DFT results

formula; symmetry; system; theory; result
cadmium germanium arsenide; Aem2; -0.8% (100) biaxial strain; DFT-r2SCAN; "longest Cd bond length in the first coordination shell 2.688 Å; strain along the (100) plane normal 0.610 %"
Cd4HfSnO8; P2/m; +1% biaxial strain in the (010) plane; DFT-PBE; "longest Cd bond length in the first coordination shell 2.739 Å; strain along the (010) plane normal -0.602 %"
Cd2Zn6SeS5Te2; Cmm2; -1% biaxial strain in the (001) plane; DFT-PBE; "longest Cd bond length in the first coordination shell 2.639 Å; strain along the (001) plane normal 1.174 %"
Au3Cd2; C2/m; -1% [010] uniaxial strain; DFT-PBEsol; "longest Cd bond length in the first coordination shell 3.024 Å; average lateral strain 0.519 %"
CdAs; Pbca; -0.8% (001) biaxial strain; DFT-PBEsol; "longest Cd bond length in the first coordination shell 3.059 Å; strain along the (001) plane normal 0.747 %"
MgCdZn2O4; Amm2; +1.5% [010] uniaxial strain; DFT-PBE; "longest Cd bond length in the first coordination shell 2.255 Å; average lateral strain -0.426 %"
SrIrCd4; Pmma; -; DFT-PBEsol; longest Cd bond length in the first coordination shell 3.493 Å
Cd5Al3; Amm2; -1% (001) biaxial strain; DFT-PBEsol; "longest Cd bond length in the first coordination shell 3.211 Å; strain along the (001) plane normal 1.229 %"
MgCd2Se3; P21; -0.5% [010] uniaxial strain; DFT-r2SCAN; "longest Cd bond length in the first coordination shell 2.661 Å; average lateral strain 0.176 %"
Cd3S2Se; P2/m; -0.8% (001) biaxial strain; DFT-PBEsol; "longest Cd bond length in the first coordination shell 2.791 Å; strain along the (001) plane normal 0.769 %"
Cd3ZnSe4; Cm; +1% (010) biaxial strain; DFT-PBEsol; "longest Cd bond length in the first coordination shell 2.672 Å; strain along the (010) plane normal -1.042 %"
CoCdSb2S2; Pm; -3% (001) biaxial strain; DFT (LDA); "longest Cd bond length in the first coordination shell 2.860 Å; strain along the (001) plane normal 2.611 %"
Cd3Zn5S5Se3; Cm; +1.6% [010] uniaxial strain; DFT-PBE; "longest Cd bond length in the first coordination shell 2.647 Å; average lateral strain -0.475 %"
Mg2CdO3; Immm; -3% biaxial strain in the (001) plane; DFT-PBEsol; "longest Cd bond length in the first coordination shell 2.326 Å; strain along the (001) plane normal 2.175 %"
Cd3ZnSe2Te2; Cm; -1% [001] uniaxial strain; DFT-r2SCAN; "longest Cd bond length in the first coordination shell 2.824 Å; average lateral strain 0.344 %"
Cd3Se2Te; Cmc21; -2% (010) biaxial strain; DFT-PBEsol; "longest Cd bond length in the first coordination shell 2.777 Å; strain along the (010) plane normal 1.731 %"
CdZn3SO3; Pm; +0.75% (001) biaxial strain; DFT-PBEsol; "longest Cd bond length in the first coordination shell 2.563 Å; strain along the (001) plane normal -0.774 %"
CsYCdSe3; Cmcm; +1% (010) biaxial strain; DFT-PBE; "longest Cd bond length in the first coordination shell 2.705 Å; strain along the (010) plane normal -0.596 %"
CdTiH3F3; Pmmm; +2.4% [010] uniaxial strain; DFT-PBEsol; "longest Cd bond length in the first coordination shell 1.956 Å; average lateral strain -0.116 %"
BeCd4Se2Te3; Cm; -1% uniaxial strain along [001]; DFT-r2SCAN; "longest Cd bond length in the first coordination shell 2.834 Å; average lateral strain 0.397 %"
Mg2CdSn5O8; Pm; under 6 GPa; r²SCAN+D3(BJ); "longest Cd bond length in the first coordination shell 2.275 Å; change in cell volume -10.93 %"
Ag2CdTl; Pmm2; -1% [100] uniaxial strain; DFT-PBE; "longest Cd bond length in the first coordination shell 3.328 Å; average lateral strain 0.293 %"
MgCd2; C2/m; -1% (001) biaxial strain; DFT-PBEsol; "longest Cd bond length in the first coordination shell 3.124 Å; strain along the (001) plane normal 0.830 %"
CdHgZnSe3; Imm2; -0.75% uniaxial strain along [100]; DFT-PBEsol; "longest Cd bond length in the first coordination shell 2.622 Å; average lateral strain 0.252 %"